Simulation summary

hybrid DFT (HSE06) gives ruthenium substituting for aluminum (RuAl) in cubic InAl3As4 in P-43m, cubic (ordered alloy, elemental reference states for all atomic chemical potentials) (remark: a hybrid suits this metal reservoir poorly; not checked against measurements) a defect formation energy at mid-gap of 2.57 eV, an equilibrium charge state for a mid-gap Fermi level of 0.00 e, a defect formation energy of the +1 charge state for EF at the valence band edge of 1.88 eV, a defect formation energy of the 0 charge state for EF at the valence band edge of 2.57 eV, a defect formation energy of the -1 charge state for EF at the valence band edge of 3.97 eV and a defect formation energy of the -2 charge state for EF at the valence band edge of 5.83 eV. hybrid DFT (HSE06) gives interstitial Pt in zinc-blende CdTe in F-43m (with the pure elements as reservoirs) (remark: a lower state may be missing; a hybrid suits this metal reservoir poorly; not checked against measurements) a defect formation energy at mid-gap of 1.21 eV, an equilibrium charge state for a mid-gap Fermi level of 0.00 e, a defect formation energy of the +1 charge state for EF at the valence band edge of 0.82 eV and a defect formation energy of the 0 charge state for EF at the valence band edge of 1.21 eV. hybrid DFT (HSE06) gives cobalt substituting for zinc (CoZn) in orthorhombic MgZnO2 in Pmc2_1, orthorhombic (ordered alloy, elemental reference states for all atomic chemical potentials) (remark: a hybrid suits this metal reservoir poorly; not checked against measurements) a defect formation energy at mid-gap of 0.03 eV, an equilibrium charge state for a mid-gap Fermi level of 0.00 e, a defect formation energy of the +1 charge state for EF at the valence band edge of -1.54 eV and a defect formation energy of the 0 charge state for EF at the valence band edge of 0.03 eV. hybrid DFT (HSE06) gives germanium substituting for aluminum (GeAl) in tetragonal Al2SbAs in P-4m2, tetragonal (ordered alloy, elemental reference states for all atomic chemical potentials) (remark: not checked against measurements) a defect formation energy at mid-gap of 1.20 eV, an equilibrium charge state for a mid-gap Fermi level of 1 e, a defect formation energy of the +1 charge state for EF at the valence band edge of 0.53 eV and a defect formation energy of the 0 charge state for EF at the valence band edge of 1.83 eV. hybrid DFT (HSE06) predicts that arsenic in an interstitial position (As_{i}) in ZnTe (μi = μi(pure element) for every species) (remark: a lower state may be missing; not checked against measurements) has a defect formation energy at mid-gap of 3.29 eV, an equilibrium charge state for a mid-gap Fermi level of -1 e, a defect formation energy of the +1 charge state for EF at the valence band edge of 2.25 eV and a defect formation energy of the -1 charge state for EF at the valence band edge of 4.45 eV. hybrid DFT (HSE06) gives nickel in an interstitial position (Ni_{i}) in monoclinic As2Se3 (μi = μi(pure element) for every species) (remark: a lower state may be missing; a hybrid suits this metal reservoir poorly; not checked against measurements) a defect formation energy at mid-gap of -0.13 eV, an equilibrium charge state for a mid-gap Fermi level of 1 e, a defect formation energy of the +2 charge state for EF at the valence band edge of -1.67 eV, a defect formation energy of the +1 charge state for EF at the valence band edge of -1.15 eV, a defect formation energy of the 0 charge state for EF at the valence band edge of 0.23 eV and a defect formation energy of the -2 charge state for EF at the valence band edge of 4.15 eV. hybrid DFT (HSE06) predicts that nickel in an interstitial position (Ni_{i}) in rhombohedral Sb2Te3 in R-3m, rhombohedral (μi = μi(pure element) for every species) (remark: an unsure finite-size correction; a lower state may be missing; a hybrid suits this metal reservoir poorly; not checked against measurements) has a defect formation energy at mid-gap of 0.44 eV, an equilibrium charge state for a mid-gap Fermi level of 1 e, a defect formation energy of the +1 charge state for EF at the valence band edge of 0.21 eV and a defect formation energy of the 0 charge state for EF at the valence band edge of 0.59 eV. hybrid DFT (HSE06) gives scandium substituting for molybdenum (ScMo) in 2H-MoS2 in P6_3/mmc, hexagonal (μi = μi(pure element) for every species) (remark: a hybrid suits this metal reservoir poorly; not checked against measurements) a defect formation energy at mid-gap of -0.19 eV. r2SCAN with HSE06 band edges predicts that Re on In's site in InAl3P4 in P-43m (an ordered alloy, in the growth that favours it most, with chemical potentials relative to the elements of -0.13 eV for Re and -0.1 eV for In) (remark: not checked against measurements) has a defect formation energy at mid-gap of 2.72 eV. r2SCAN with HSE06 band edges gives manganese substituting for indium (MnIn) in monoclinic InAl7N8 in Cm, monoclinic (ordered alloy, elemental reference states for all atomic chemical potentials) (remark: not checked against measurements) a defect formation energy at mid-gap of -0.48 eV and an equilibrium charge state for a mid-gap Fermi level of 0.00 e. r2SCAN with HSE06 band edges gives antimony substituting for phosphorus (SbP) in tetragonal InAlP2 in P-4m2, tetragonal (μi = μi(pure element) for every species) (remark: not checked against measurements) a defect formation energy at mid-gap of 1.07 eV and an equilibrium charge state for a mid-gap Fermi level of 0.00 e. r2SCAN with HSE06 band edges predicts that erbium substituting for cerium (ErCe) in fluorite CeO2 (μi = μi(pure element) for every species) (remark: the guest's 4f shell is frozen; not checked against measurements) has a defect formation energy at mid-gap of 1.47 eV and an equilibrium charge state for a mid-gap Fermi level of -1 e. rev-vdW-DF2 with HSE06 band edges predicts that zirconium substituting for carbon (ZrC) in orthorhombic Si2CN4 in Aea2, orthorhombic (μi = μi(pure element) for every species) (remark: not converged with the cell's size; not checked against measurements) has a defect formation energy at mid-gap of -0.23 eV and an equilibrium charge state for a mid-gap Fermi level of 0.00 e. hybrid DFT (HSE06) gives zinc in an interstitial position (Zn_{i}) in rhombohedral Bi2Se3 in R-3m, rhombohedral (μi = μi(pure element) for every species) (remark: a lower state may be missing; not checked against measurements) a defect formation energy at mid-gap of -0.91 eV, an equilibrium charge state for a mid-gap Fermi level of 2 e and a defect formation energy of the +2 charge state for EF at the valence band edge of -1.75 eV. r2SCAN with HSE06 band edges gives palladium substituting for yttrium (PdY) in YAG (Y3Al5O12) (μi = μi(pure element) for every species) (remark: not checked against measurements) a defect formation energy at mid-gap of 10.11 eV and an equilibrium charge state for a mid-gap Fermi level of -1 e. rev-vdW-DF2 with HSE06 band edges predicts that antimony substituting for gallium (SbGa) in cubic Ga3AlP4 in P-43m, cubic (ordered alloy, elemental reference states for all atomic chemical potentials) (remark: not checked against measurements) has a defect formation energy at mid-gap of 2.83 eV and an equilibrium charge state for a mid-gap Fermi level of 1 e. hybrid DFT (HSE06) gives carbon substituting for germanium (CGe) in triclinic Ge4SeS3 in P-1, triclinic (ordered alloy, Wyckoff site 2i with 2 S and 1 Se neighbors at an average distance of 2.47 Å, chemical potentials of the pure elements) (remark: not checked against measurements) a defect formation energy at mid-gap of 3.89 eV, an equilibrium charge state for a mid-gap Fermi level of 0.00 e, a defect formation energy of the +2 charge state for EF at the valence band edge of 2.81 eV, a defect formation energy of the +1 charge state for EF at the valence band edge of 3.12 eV, a defect formation energy of the 0 charge state for EF at the valence band edge of 3.89 eV and a defect formation energy of the -1 charge state for EF at the valence band edge of 4.95 eV. rev-vdW-DF2 with HSE06 band edges predicts that rhenium substituting for gallium (ReGa) in cubic GaAl3P4 in P-43m, cubic (ordered alloy, elemental reference states for all atomic chemical potentials) (remark: not checked against measurements) has a defect formation energy at mid-gap of 3.17 eV and an equilibrium charge state for a mid-gap Fermi level of 0.00 e. r2SCAN with HSE06 band edges gives Bi on Ba's site in rhombohedral BaTiO3 in R3m (with the pure elements as reservoirs) (remark: not checked against measurements) a defect formation energy at mid-gap of 4.28 eV and an equilibrium charge state for a mid-gap Fermi level of 1 e. r2SCAN with HSE06 band edges predicts that gold substituting for niobium (AuNb) in B-Nb2O5 in C2/c, monoclinic (μi = μi(pure element) for every species) (remark: not checked against measurements) has a defect formation energy at mid-gap of 11.79 eV and an equilibrium charge state for a mid-gap Fermi level of 0.00 e. hybrid DFT (HSE06) gives Ge on Te's site in Bi3SbTe6 in R-3m (an ordered alloy, on the 6c site with 3 Bi neighbours at a mean 3.07 Å, with the pure elements as reservoirs) (remark: not checked against measurements) a defect formation energy at mid-gap of 1.65 eV, an equilibrium charge state for a mid-gap Fermi level of -2 e, a defect formation energy of the +4 charge state for EF at the valence band edge of 1.03 eV and a defect formation energy of the -2 charge state for EF at the valence band edge of 2.37 eV. rev-vdW-DF2 with HSE06 band edges gives selenium substituting for arsenic (SeAs) in cubic Ga7AlAs8 in F-43m, cubic (ordered alloy, 16e, first shell of 1 Al and 3 Ga at 2.45 Å on average, atoms exchanged with elemental reservoirs) (remark: not checked against measurements) a defect formation energy at mid-gap of -0.14 eV and an equilibrium charge state for a mid-gap Fermi level of 1 e. r2SCAN with HSE06 band edges predicts that chlorine substituting for antimony (ClSb) in cubic Al8SbAs7 in F-43m, cubic (ordered alloy, elemental reference states for all atomic chemical potentials) (remark: not checked against measurements) has a defect formation energy at mid-gap of -0.20 eV and an equilibrium charge state for a mid-gap Fermi level of 2 e. rev-vdW-DF2 with HSE06 band edges gives bismuth substituting for selenium (BiSe) in orthorhombic Sb2Se3 (4c site, 3 antimony neighbours, average distance 2.87 Å, chemical potentials fixed at the pure-element values) (remark: a lower state may be missing; not checked against measurements) a defect formation energy at mid-gap of 1.14 eV and an equilibrium charge state for a mid-gap Fermi level of 1 e.